NaUSe4 (space group R-3m) was studied in LDA (remark: without LO-TO splitting), where its highest-frequency Γ mode without LO–TO splitting equals 217 cm^-1.
Within r2SCAN+D3(BJ), Zr2TaS5Te (space group Cm) (+0.5% biaxial strain in the (001) plane) is found to have a V/N of 23.4 A^3/atom.